First-principles data

With HSE06, we obtain for a vacancy–Ga defect pair (V_{Mg}–Ga_{Mg}) in B1 MgO (charge +1, spin 1, about C2v symmetry, nucleus: Mg with 6 O at 2.04 to 2.15 Å, 2.15 Å from the atom with the most spin, mean of 4 alike) (remark: the isotropic part lacks core polarization) an isotropic hyperfine constant a(²⁵Mg) of 1.15 MHz and a ²⁵Mg axial hyperfine parameter b (A∥ = a + 2b) of -0.11 MHz.
With LC-ωPBE-D3(BJ)/SMD//B3LYP-D4 with no outer waters, we obtain for the aqueous conversion of [La(C3H2O4)(OH)(H2O)6] (distorted dodecahedral, singlet, ligand bound by 1 carboxyl O) to [La(C3H2O4)(OH)(H2O)3] (octahedral, singlet, ligand bound by 2 carboxyl O) (balanced by liquid water; ligand, in any protonation state: malonate) (remark: not checked against measurements) a standard-state Gibbs free energy change (25 °C) of -15.0 kJ/mol.
Calculations on Bi at the Al position in ordered Sc₀.₁₂₅Al₀.₈₇₅N (Cm) (ordered-alloy cell, site 2a, N coordination number 4, mean interatomic distance to these N atoms 1.91 Å) with r2SCAN with HSE06 band edges (remark: such peaks were too low in GaN) yield a free-to-bound emission peak (radiative electron capture, initial q = +1) of 2.40 eV.
With r²SCAN, we obtain for a vacancy–Be defect pair (V_{As}–Be_{Ga}) in cubic GaAs (charge 0, Cs symmetry, atom: the defect's Be, with 3 As as neighbours) a largest wavenumber from the one-atom partial Hessian (rest of the lattice frozen) of 541 cm⁻¹, an Einstein wavenumber along the intermediate principal axis (all other atoms fixed) of 540 cm⁻¹ and a lowest principal Einstein frequency of the atom with the rest of the lattice held fixed of 291 cm⁻¹.
Calculations on the recoil ejection of O from the surface of initially bare cubic TaN(100), then modified (added O: 10.4 per nm²) (O recoil perpendicular to and away from the surface, outermost site, 2 O–Ta surface bonds, cell area 0.77 nm², 0 K) with r2SCAN molecular dynamics (remark: not checked against measurements) yield an estimated outward kinetic energy E_k retained by the oxygen atom after ejection by a recoil of 9.677 eV of 0.36 eV and an estimated outward kinetic energy E_k retained by the oxygen atom after ejection by a recoil of 12.58 eV of 3.40 eV.
With rev-vdW-DF2//r2SCAN+rVV10, we obtain for the reaction AlCl3(g) + H* → AlCl2* + HCl(g) (exchange with a surface group; the molecule's Cl atom bonds to the surface group's H atom, and the rest of the molecule stays on the surface) at a surface N adatom on N-adatom 2×2 surface of GaN(0001), covered with H (periodic surface cell, 1.05 nm²) (remark: not checked against measurements; a lower path may exist; no saddle was found) an E_a from the adsorbed state of 3.34 eV.
Calculations on an In atom (with a share of the trapped electrons; neighbours O at 2.20, 2.23, 2.25 and 2.28 Å; nearest metal Zn at 2.56 Å; 2.7 Å from the defect) at interstitial H (charge -1; as a hydroxyl; nearest metals Zn at 2.5 Å, Zn at 2.7 Å, In at 2.7 Å, In at 3.0 Å and In at 3.0 Å) in a-In-Zn-O (cation ratio In:Zn = 2:1) with LAK on r2SCAN geometries (remark: such values missed their lab check, which had only other elements; a learned potential made the glass; the structure isn't a minimum in HSE06; it may ionize in a larger cell; metals trap two of the electrons, and in HSE06 such forms are almost never as stable as charge +1; includes a lasting rearrangement of the glass) yield a ¹¹⁵In quadrupolar coupling constant C_Q of -329 MHz and an asymmetry parameter η of the electric field gradient tensor of 0.30.
With binary-encounter-Bethe (BEB) theory on G0W0 levels//ωB97X-D3(BJ), we obtain for gaseous (CF3CO)2O (name: trifluoroacetic anhydride) (remark: not checked against measurements) a total electron ionization cross section at 15 eV of 0.252 Å², a total electron ionization cross section at 20 eV of 1.94 Å², a total electron ionization cross section at 30 eV of 6.78 Å², a total electron ionization cross section at 50 eV of 12.6 Å², a total electron ionization cross section at 70 eV of 15.1 Å² and a total electron ionization cross section at 100 eV of 16.4 Å².
Calculations on Na at the Ga position in ordered Ga₀.₅Al₀.₅Sb (P4̄m2) (chemically ordered alloy) with HSE06 (remark: a further charge may be stable) yield a highest thermodynamically stable charge state of 0.00 e and a lowest stable charge state of -2 e.
Calculations on the reaction Al(CH3CH(CH2)CH3)3* → Al(CH3CH(CH2)CH3)2* + CH3CH(CH2)CH3* on Al/Sc-terminated Al3Sc(111) precovered with 2.5 (Cp) per nm² (2.03 nm² cell) with r2SCAN+rVV10//rev-vdW-DF2 (remark: the same calculation in rev-vdW-DF2 missed its lab check on clean surfaces' barriers; the surface itself rearranges; any barrier to entering the layer is left out) yield a saddle-point energy with respect to the gaseous reactant of -0.24 eV.
With r2SCAN+rVV10, we obtain for diamond(111), with one H on each top C atom, after adsorbing 2.3 HF per nm² (0.88 nm² cell) (remark: a rebuilt layer, which a real surface needn't reach; from a provisional projection) a pre-modification mean ICOHP of the C-C back bonds that survive, at surface C that becomes bonded to 1 added F of -10.78 eV and an ICOHP_avg,after of retained C–C back bonds for surface C coordinated by 1 added F of -10.42 eV.
Calculations on Co migration by the vacancy mechanism in Au (Fm-3m) (on Au's site, paired with a vacancy of Au) with PBEsol on r2SCAN geometries (remark: the same calculation in r2SCAN missed its lab check on differences between solutes) yield an activation energy of diffusion with equilibrium vacancies of 1.55 eV and an E_a for diffusion at constant c_v of 0.89 eV.
Calculations on the etch step *RuI + *I → RuI2(g) (the Ru is an adatom, and takes I from the terrace) on Ru(0001) with 1.0×10¹⁴ I/cm² on its terrace (1.01 nm^2 surface supercell) with r2SCAN+rVV10 (remark: not checked against measurements; the open-shell product is less sure) yield an E_des of the gaseous product of 6.10 eV.
Calculations on outward diffusion of O at the Sc-terminated ScSi(010) surface (axes c < a < b, the most weakly bound atom of an adsorbed layer of 10.3 O atoms/nm² (6 per cell), with the others left on the surface, from its most stable site up to 2.15 Å deep to that on the surface) with rev-vdW-DF2 (remark: not checked against measurements; a whole plane shifted sideways, so it may depend on the slab's size; metastable, as a structure with another adatom moved lies lower; the saddle leads to a state with another adatom moved; not the effective barrier, as the route passes a lower minimum that would trap the atom) yield an E_TS − E_IS without zero-point energy of 0.14 eV.
With r²SCAN, we obtain for amorphous W₆₄B₂₀N₁₆ with one W atom replaced by Ge (unweighted average over sites) (remark: not checked against measurements; a learned potential made the glass) a substitution energy relative to bulk Ge and bulk W of 1.36 eV.
With LAK on r2SCAN geometries, we obtain for an O atom (bonded to 1 In, 1 Ga and 2 Zn; 3.33 Å from the defect) at an O vacancy with one H 6.8 Å away (charge +1; as H on metal; the missing O was bonded to 2 In, 1 Ga and 1 Zn; the metals nearest to the vacant site are Zn at 1.9 Å, In at 1.9 Å, Ga at 2.3 Å, In at 2.5 Å and In at 3.4 Å) in amorphous In-Ga-Zn oxide (In:Ga:Zn = 3:2:1) (remark: such values missed their lab check; a learned potential made the glass; includes a lasting rearrangement of the glass) a C_Q(¹⁷O) of 1.90 MHz.
With CCSD(T) with a fixed core hole on r2SCAN+rVV10 geometries, we obtain for a C atom (bonded to H, O and C) of gaseous butanal (isolated molecule) a C 1s CLS relative to C coordinated to 4 H in an isolated CH₄ molecule of 2.93 eV.
Calculations on an Mo atom dissolved interstitially in amorphous Na₂Si₂O₅ (defect charge +1, E_F at mid-gap, mean over cells (lowest-energy site in each)) with r2SCAN+rVV10 on r2SCAN geometries (remark: not checked against measurements; a learned potential made the glass) yield a solution energy with bulk molybdenum as the reference state of 2.72 eV and a solution energy relative to a free molybdenum atom of -3.27 eV.
With r2SCAN+rVV10, we obtain for o-HfO₂ (Pbcn) (+3% biaxial strain relative to the polar phase's (101) plane, lowest-energy orientation for this phase) an average effective coordination number of Hf of 5.8, an average length of bonds to Hf of 2.077 Å, an average effective coordination number of O of 2.9 and an average length of bonds to O of 2.077 Å.
Calculations on the etch reaction InF3(s) + THF(g) → InF3(THF)(g) of solid InF₃ (R-3c) with rev-vdW-DF2//r2SCAN+rVV10 (remark: only r2SCAN+rVV10 has a lab check's verdict) yield an overall reaction energy per atom removed of 1.72 eV.
With HSE06 on r2SCAN geometries, we obtain for an In atom (bonded to 5 O; 3.80 Å from the defect) at an O vacancy (charge +2; the missing O was bonded to 3 In; nearest metals In at 2.2 Å, In at 2.4 Å, In at 2.7 Å, Zn at 2.9 Å and In at 3.4 Å) in a-In-Zn-O (cation ratio In:Zn = 5:1) (remark: such values missed their lab check, which had only other elements; a learned potential made the glass) a ¹¹⁵In quadrupolar coupling constant C_Q of 127 MHz.
With PBEsol, we obtain for a random distribution of aluminum vacancies in intermetallic Zr₄Al₃ (P6/mmm) (14% of Al sites, equivalent to 6.2 per 100 total lattice sites) an RMS atomic displacement from lattice sites of 0.05 Å and a max. principal strain vs. ideal crystal of equal volume, any cell, ±2 % points of 0.5 %.
With transition-state theory with Eckart tunneling on ωB97M-V//ωB97X-D3(BJ), we obtain for the gas-phase abstraction Pt(CH3)3Cp + NH2 → Pt(CH2)(CH3)2Cp + NH3 (remark: not checked against measurements) a log10 of the bimolecular rate constant in cm³/(molecule·s) at 100 °C (high-pressure limit) of -16.4, a log10 of the bimolecular rate constant in cm³/(molecule·s) at 200 °C (high-pressure limit) of -15.9, a log10 of the bimolecular rate constant in cm³/(molecule·s) at 300 °C (high-pressure limit) of -15.5 and a log10 of the bimolecular rate constant in cm³/(molecule·s) at 400 °C (high-pressure limit) of -15.1.
Calculations on dissolved Be in TiC (Fm-3m) (rich limits set by the pure elements or spontaneous vacancies, ignoring other compounds) with RPBE on r2SCAN geometries (remark: the same calculation in r2SCAN missed its lab check; this route is in doubt) yield an equilibrium E_a for Ti-vacancy-assisted diffusion from the ground-state site, Ti-rich of 8.69 eV and an activation energy for Ti-vacancy-mediated diffusion at equilibrium under C-rich conditions, referenced to the most stable site of 7.55 eV.